DFT results

r²SCAN on r²SCAN+rVV10 geometries predicts that a Sb atom (in ClHSSb; bonded to Cl and S, and to O of the surface) of the adsorbed product of the step O-SbCl2* + H2S → O-SbCl(SH)* + HCl (earlier: SbCl3 binds at O-H and loses Cl as HCl) on (101) surface of α-cristobalite SiO2 with a single-silanol density of 4.9 nm⁻² (0.61 nm⁻² coverage) (remark: the product may have lower forms; less sure, as electrons probably drifted into a level that the hole pulls down) has a final-state Bader charge of Sb, including the core-hole charge of 1.86 e and a screening electrons gained by the adsorbate with the core hole (Bader count, which overstates charge transfer) of 0.23.
r2SCAN gives the Sb–vacancy complex (Sb_{Ge}–V_{O}) in argutite (germanium(IV) oxide) (charge +1, atom: Sb with 5 O at 2.00 to 2.11 Å, part of the defect) (remark: the vacancy's electrons may be shared out unevenly) a ground-state Bader charge of Sb of 2.16 e.
r2SCAN gives Sb on Al's site in Mo3Al [Pm-3n] a partial charge on antimony from Bader analysis of -0.60 e, a local magnetic moment on Sb of 0 μB, a relaxation volume ΔV_rel of 5.7 Å³ and a shortest antimony-molybdenum distance of 2.82 Å.
r2SCAN predicts that a Sb atom occupying an Al lattice site (Sb_{Al}) in TiAl3 (titanium trialuminide) [I4/mmm, No. 139] (most stable of the symmetry-inequivalent sites) has a partial charge on antimony from Bader analysis of -1.73 e, a local magnetic moment on Sb of 0 μB, a relaxation volume ΔV_rel of 6.2 Å³, a shortest antimony-aluminum distance of 2.80 Å and a shortest antimony-titanium distance of 2.86 Å.
r2SCAN predicts that an added Sb atom in Nb2N (niobium subnitride) [P-31m, No. 162] (on a N site, having kicked out the N atom) has a partial charge on antimony from Bader analysis of -0.97 e, a local magnetic moment on Sb of 0 μB, a relaxation volume ΔV_rel of 29.0 Å³, a shortest antimony-niobium distance of 2.54 Å and a shortest antimony-nitrogen distance of 2.95 Å.
r2SCAN gives Sb migration by the interstitial mechanism in TiAlN2 [I41/amd] (an ordered alloy) a Bader charge on Sb in the most stable configuration of -1.54 e, a μ(Sb) in the lowest-energy state of 0 μB, a defect relaxation volume in the ground state of 35.4 Å³, a nearest antimony-aluminum separation in the lowest-energy state of 2.34 Å, a nearest antimony-titanium separation in the lowest-energy state of 2.38 Å and a nearest antimony-nitrogen separation in the lowest-energy state of 2.88 Å.
r2SCAN gives interstitial Sb in amorphous Ru70Ta30 (relaxed from the largest voids, site-averaged) (remark: a learned potential made the glass) an electrons lost by Sb at its resting site (Bader analysis) of -0.04 e, a volume assigned to antimony at rest by Bader partitioning of the charge density of 17.9 Å³, a μ(Sb) at the equilibrium site of 0 μB and a relaxed NN distance around Sb of 2.57 Å.
PBEsol gives (100) cleavage through a layer of substitutional Sb on Fe sites in Fe (elemental iron) [Im-3m, No. 229] (3.22 Sb atoms/nm² (1 per 4 primitive surface cells), charge-neutral supercell, cleaved between atomic layers 1.39 Å apart, Sb on the relaxed cleavage surface) a partial charge on antimony from Bader analysis of -0.14 e, a shortest antimony-iron distance of 2.685 Å, a height of antimony relative to the outermost substrate atom of 0.48 Å and a local magnetic moment on Sb of 0.05 μB.
r2SCAN gives a Sb atom occupying a Ti lattice site (Sb_{Ti}) in Ti3SiC2 (titanium carbosilicide) [P63/mmc, No. 194] (most stable of the symmetry-inequivalent sites) a partial charge on antimony from Bader analysis of 0.87 e, a local magnetic moment on Sb of 0 μB, a relaxation volume ΔV_rel of 8.0 Å³, a shortest antimony-carbon distance of 2.30 Å and a shortest antimony-silicon distance of 2.87 Å.
r2SCAN gives interstitial Sb in amorphous AlN (charge 0 e, most stable site in each amorphous cell, cell-averaged) (remark: a learned potential made the glass; charge or spin leaves the guest in some cells) a Bader partial charge of antimony of -0.11 e and a net spin moment of 1 μB.